Compound	Space group	Case	Method	Result
Zr₄Pt₄Si₃Ge	Pm, No. 6	-	DFT (PBEsol)	energy of mixing ΔE_mix (reference states: ZrPtSi and ZrPtGe, both in space group Pnma) -2.288 meV per atom
Y₄Ru₂Ag	-	slab model of the (0001) surface, thickness ≈ 8 Å, indices referred to the ordered cell, Er substituted for the outermost Y	DFT (PBEsol)	net magnetic moment μ 0.74 μB/atom